Within BEEF-vdW on rev-vdW-DF2 geometries, an ordered monolayer of the phosphonic acid C12H24F3O3P (R-PO(OH)2 → RPO3H* + ½ H2, R = 12,12,12-trifluorododecyl) on pristine W(110) (coverage 4.04 molecules nm⁻², 2 per surface cell) (remark: not checked against measurements) is found to have a grafting energy per molecule from the vapour onto the ungrafted surface (favourable when negative) of -3.03 eV and a work function of the surface without the monolayer of 5.07 eV.

Within r2SCAN + defect scattering theory, Cl_i in tetragonal tungsten disilicide [#139] (remark: not checked against measurements; only the initial slope, as a whole at.% may add far less; may not be converged with the cell's size) is found to have a direction-averaged residual resistivity per atomic percent in the dilute limit of 50.9 μΩ cm per at.%, a dρ_0,a/dc (c → 0) of 42.7 μΩ cm per at.% and a c-axis residual resistivity per atomic percent in the dilute limit of 67.1 μΩ cm per at.%.

Within r2SCAN ΔSCF on r2SCAN+rVV10 geometries, a Cl atom (bonded to Mo) of intact adsorbed MoO2Cl2 on clean MgO(100) slab (surface coverage 0.71 nm⁻²) (remark: not checked against measurements; a bond of the surface opens) is found to have an initial-state term of ΔE_B(Cl 2p3/2) relative to Cl attached to Mo in MoO2Cl2 gas of -2.17 eV.

Within HSE06 on r2SCAN geometries, zinc-blende SiC (3C, F-43m) containing 7.6×10²⁰ As atoms/cm³ in place of 1.56% of the C atoms (periodic dopants in the neutral charge state, lattice vectors of the r2SCAN-relaxed undoped host, spin-orbit effects omitted) (remark: this method missed its lab check) is found to have a calculated E_g(charged) − E_g(neutral) for the undoped host with as many extra electrons in jellium of -0.034 eV, an electron optical effective mass (undoped host, same electron concentration, jellium background) of 0.332 mₑ and an unscreened plasma energy ħω_p of the undoped host at the same electron density in jellium of 1.77 eV.

Within r2SCAN on r2SCAN+rVV10 geometries, an N atom (in C8H27MoN4; bonded to H, 2 C and Mo; donating 2 H bonds to O; one of 3 alike) of reacted Mo(NMe2)4 (turned into C8H27MoN4 (with H3 from the slab, on O)) on TiN(111) with a mixed O/OH termination (O:OH = 2:1) filling all sites of the next N layer (surface coverage 1.08 nm⁻²) (remark: an idealized termination; other products may be lower; the hole is probably overscreened in this small cell) is found to have a Bader charge of N with the core hole (hole charge included) of -1.23 e and a ΔN_Bader of the adsorbate (core-hole state minus ground state, overestimates charge transfer) of 0.61.

Within optB88-vdW//rev-vdW-DF2, the reaction Ti(CH3)CpCl2* + H* → TiCpCl2* + CH4* on Al-terminated γ-TiAl(110) (remark: the same calculation in rev-vdW-DF2 missed its lab check; the barrier may be far too high, as the path may not begin at the reactant's lowest pose) is found to have an activation barrier with respect to the separately adsorbed reactants of 1.44 eV.

The P_Si-P_Si associate in beta-silicon nitride [#176] (charge +1, spin 1/2, about C1 symmetry, nucleus: N with 2 P at 1.58 to 2.08 Å and 1 Si at 1.73 Å, 2.08 Å from the atom with the most spin) was studied in DFT-HSE06 (remark: this charge is never the stable one), where its p-orbital spin population in the atom's PAW sphere equals 0.112 electrons.

Within DFT-HSE06, C_N in aluminum nitride (charge +1, spin 1, about C1 symmetry, nucleus: Al with 3 N at 1.86 to 1.89 Å and 1 C at 1.97 Å, 1.97 Å from the atom with the most spin) (remark: the sign means little, as η is near 1) is found to have a ²⁷Al nuclear quadrupole coupling constant (NQCC) of -3.20 MHz and an EFG asymmetry (V_xx − V_yy)/V_zz of 0.93.

the dipolar dissociation (DD) channel e⁻ + SiFI → I⁻ + [SiF]⁺ + e⁻ (gas phase) was studied in r2SCAN-D4//ωB97X-D3(BJ) (remark: not checked against measurements), where its thermochemical threshold at 0 K equals 7.70 eV.

The reaction C3H9OSi* + H* → C3H10OSi at a full inhibitor layer of (dimethylamino)trimethylsilane (bound by SiMe3(NMe2) + H* → SiC3H9* + C2H7N; 2.8 per nm²) on amorphous SiO2 with 4.1 OH per 100 Å² of surface (A = 1.45 nm² per cell) was studied in HSE06-D3(BJ)//r2SCAN+rVV10 (remark: r2SCAN+rVV10 missed its lab check on layers' densities and losses; a lower path may exist; an unconfirmed saddle; one patch of a glass that a learned potential made; the slab has a lower form), where its activation energy E_a equals 1.59 eV.

the surface reaction cyclo[C(CH)CCHCHCH](ads) → cyclo[C(CH)CCCHCH](ads) + H(ads) on PtSi(011) (Si termination, b < a < c setting) was studied in RPBE//rev-vdW-DF2 (remark: not checked against measurements), where its reaction energy for separately adsorbed reactants and products equals 1.01 eV.

self-trapped holes (a peroxide at charge +2) in amorphous In-Ga-Zn oxide (In:Ga:Zn = 1:3:2) (on atoms within a few Å of an O site at the top of the valence band, originally bonded to Ga at 1.82 Å, Zn at 1.91 Å, Zn at 2.07 Å) was studied in HSE06 (relaxed in HSE06) (remark: a learned potential made the glass; not checked against measurements, and a related check on crystals missed; one site in one model), where its effective correlation energy U_eff equals -0.50 eV.

an isolated pair of neutral Co atoms (lowest electronic state found, relative to the separate atoms) was studied in scalar-relativistic CCSD(T) (remark: not checked against measurements), where its pair interaction energy at an interatomic distance of 0.25 Å equals 7822.6 eV, its pair interaction energy at an interatomic distance of 0.3 Å equals 5052.1 eV, its pair interaction energy at an interatomic distance of 0.35 Å equals 3442.7 eV, its pair interaction energy at an interatomic distance of 0.4 Å equals 2423.1 eV, its pair interaction energy at an interatomic distance of 0.45 Å equals 1658.8 eV and its pair interaction energy at an interatomic distance of 0.5 Å equals 1153.2 eV.

An O atom (bonded to 3 In and 1 Zn; 3.05 Å from the defect) at interstitial H (charge +1; as a hydroxyl; nearest metals Zn at 2.5 Å, In at 2.6 Å, In at 2.7 Å, In at 2.9 Å and In at 3.2 Å) in amorphous In-Ga-Zn oxide (In:Ga:Zn = 2:1:1) was studied in LAK on r2SCAN geometries (remark: such values missed their lab check; a learned potential made the glass), where its ¹⁷O quadrupolar coupling constant C_Q equals -2.18 MHz.

Within ωB97M(2)//PBE0-D3(BJ), the gas-phase reaction Al(CH3CH(CH3)O)Cl2 → AlHCl2 + CH3C(CH3)O (remark: not checked against measurements) is found to have a reaction enthalpy Δ_rH at T = 298 K of 175.2 kJ mol⁻¹.

Within transition-state theory on r2SCAN+rVV10, (ethylcyclopentadienyl)(pyrrolyl)ruthenium adsorbed on a full inhibitor layer of (dimethylamino)trimethylsilane (bound by SiMe3(NMe2) → SiC5H14N* + ½ H2; 1.9 per nm²), less one molecule per cell, on bare Ru(0001) surface (A = 1.57 nm² per cell) (remark: not checked against measurements; with estimated vibrations) is found to have an Arrhenius E_a for molecular desorption at 250 °C of 2.28 eV, a log10 of the attempt frequency for molecular desorption in s⁻¹ at 250 °C of 18.1, a log10 of the first-order rate constant for molecular desorption in s⁻¹ at 150 °C of -9.1, a log10 of the first-order rate constant for molecular desorption in s⁻¹ at 250 °C of -3.9 and a log10 of the first-order rate constant for molecular desorption in s⁻¹ at 350 °C of -0.3.

a freestanding (101)-oriented HfO2 thin film 8 cation layers thick, cut from the ferroelectric orthorhombic Pca2_1 phase (polar c direction, ε_∥ = +3% (biaxial), each 39 Å² cell carrying 1 extra OH⁻ on its positive surface and 1 extra H⁺ on its negative surface) was studied in r2SCAN on r2SCAN+rVV10 geometries (remark: not checked against measurements; sensitive to the arrangement of H), where its vacuum level difference between the polar faces (positive minus negative) equals 1.76 eV.

gaseous Ir(CO)(NH3) (name: ammine(carbonyl)iridium) was studied in r2SCAN-D4//ωB97X-D3(BJ) (remark: not checked against measurements; includes a large, rough spin-orbit shift), where its vertical electron affinity equals 0.45 eV, its adiabatic electron affinity (AEA) equals 0.61 eV and its anion VDE equals 0.62 eV.

an isolated pair of neutral Ba and Au atoms (lowest electronic state found, positive if the Au end is positive) was studied in scalar-relativistic r2SCAN, where its permanent dipole moment (PDM) at R = 1.5 Å equals -7.30 D, its permanent dipole moment (PDM) at R = 1.6 Å equals -7.54 D, its permanent dipole moment (PDM) at R = 1.8 Å equals -7.91 D, its permanent dipole moment (PDM) at R = 2 Å equals -0.55 D, its permanent dipole moment (PDM) at R = 2.2 Å equals -0.99 D and its permanent dipole moment (PDM) at R = 2.4 Å equals -1.63 D.

CH3O adsorbed on Si-terminated IrSi(011) (axes b < a < c) was studied in optB88-vdW//rev-vdW-DF2 (remark: the same calculation in rev-vdW-DF2 missed its lab check), where its E_f [CH4(g)/H2O(g)/H2(g) reference] equals -0.31 eV.

Within ωB97M-V//ωB97X-D3(BJ), the gas-phase dissociative ionization e⁻ + SbCl4 → SbCl3 + Cl⁺ + 2 e⁻ (remark: not checked against measurements) is found to have a thermochemical threshold at 0 K of 13.86 eV.

gas-phase SbS homolysis to Sb and S was studied in r2SCAN-D4//ωB97X-D3(BJ) (remark: not checked against measurements), where its bond dissociation energy (BDE) at 0 K equals 3.72 eV.

Within LAK + Boltzmann transport with a constant mean free path, Nb4CuSi [P4/mcc] (r2SCAN structure) (remark: the same calculation in r2SCAN missed its lab check; the mean Hall coefficient's sign depends on the scattering that is assumed; so anisotropic that a polycrystal's value can lie far from the mean) is found to have an ordinary low-field Hall coefficient R_H for B ∥ a at 295 K (negative for electrons) of -1.82 ×10⁻¹⁰ m³/C, a weak-field ordinary Hall constant at 295 K for a c-axis field (positive if hole-like) of 3.58 ×10⁻¹⁰ m³/C and an ordinary Hall effect (OHE) coefficient averaged over orientations at 295 K (weak field, negative for electrons) of -0.022 ×10⁻¹⁰ m³/C.

orthorhombic Ca2In [#62] (geometry optimized at the r²SCAN level, axis convention b < a < c) was studied in HSE06 + Boltzmann transport with a constant mean free path (remark: not checked against measurements), where its orbital contribution to the transverse MR ratio (3-axis avg., B·λ = 100 T·nm) equals 3.5 %, its orbital contribution to the transverse MR ratio (3-axis avg., B·λ = 1000 T·nm) equals 96 %, its longitudinal orbital magnetoresistance Δρ/ρ at Bℓ = 100 T nm, averaged over three axes equals 1.7 % and its longitudinal orbital magnetoresistance Δρ/ρ at Bℓ = 1000 T nm, averaged over three axes equals 28 %.

Within a collision-limit estimate on ωB97M(2)//PBE0-D3(BJ) with Lindemann falloff, the gas-phase reaction CH2CHNCH2 → CH2CH + CH2N (remark: not checked against measurements) is found to have a log10 of the upper-bound first-order rate constant (s⁻¹) at 300 °C under 100 Pa of N2 of -15.1.

Within DFT-r2SCAN, an In atom (neighbours O at 2.04, 2.07, 2.09, 2.13 and 2.39 Å; nearest metal Zn at 3.04 Å; 4.72 Å from the defect) at an O vacancy (charge +1; the missing O was bonded to 1 In and 2 Ga; nearest metals Ga at 1.6 Å, Ga at 2.0 Å, In at 2.5 Å, Zn at 3.4 Å and Zn at 3.5 Å) in a-InGaZnO (In:Ga:Zn = 2:1:2) (remark: not checked against measurements; a learned potential made the glass; the structure isn't a minimum in HSE06; it may ionize in a larger cell; this method's Ga and In couplings were 30 to 70% too small in two measured radicals; the isotropic part lacks core polarization; this form is never the stable one in HSE06) is found to have a ¹¹⁵In hyperfine tensor average (A_xx + A_yy + A_zz)/3 of 44.6 MHz, a ¹¹⁵In hyperfine interaction along the principal axis of weakest coupling of 43.6 MHz, a ¹¹⁵In hyperfine coupling tensor principal component (intermediate in magnitude) of 43.9 MHz and a ¹¹⁵In A-tensor principal value (largest by absolute value) of 46.3 MHz.

wurtzite GaN with Er on 33.3% of the cation sites (stress-free, one quasi-random Ga32Er16N48 cell, uniform polarization reversal through the layered hexagonal structure) was studied in HSE06 on r2SCAN+rVV10 geometries (remark: 4f levels left out), where its calculated band gap (at the transition state) equals 2.20 eV.

As substituting for Si at the coincidence interface of C54 TiSi2(001) with Ta-terminated WC-type TaN(0001) (one solute atom per 1.38 nm², matched at 7:19 surface cells, rotated by 4.2°, TaN strained by -1.2% and -1.8%, with a the shortest axis and c the longest) was studied in DFT-PBEsol (remark: not checked against measurements; an idealized interface, with no sites tried inside the TaN), where its lowest segregation energy, referenced to a substitutional site in bulk TiSi2 (negative values favour segregation) equals -0.35 eV.

Randomly distributed C interstitials in cubic iridium [#225] (c = 12.0/100 per lattice site) was studied in DFT-PBEsol, where its DOS at E_F equals 1.0 states/(eV atom).

Within HSE06 on r2SCAN+rVV10 geometries, polar orthorhombic (Pca21) Hf0.5Zr0.5O2 with Sr on 6.25% of the cation sites and compensating vacancies on 3.12% of the O sites (stress-free, one quasi-random Hf15Zr15Sr2O62 cell, uniform polarization reversal with the polar and spacer layers swapping roles) (remark: not checked against measurements) is found to have a polarization reversal barrier of 51.1 meV per formula unit.

Within rev-vdW-DF2 on r2SCAN+rVV10 geometries, one CH4 molecule on free-standing monolayer h-BN with a triangular nine-atom hole (six B and three N) whose 9 rim atoms each carry one H (remark: r2SCAN+rVV10 missed its lab check on the few such cases measured) is found to have a ΔE_ads in the physisorption well (negative when bound) of -0.168 eV.

an adlayer of tmm on Al-terminated RuAl(100) (1.07 nm² cell, tmm: trimethylenemethane) was studied in rev-vdW-DF2, where its work function at a coverage of 3.7 per nm² equals 4.08 eV and its average net Bader charge on each adsorbate at 3.7 nm^-2 equals -1.51 e.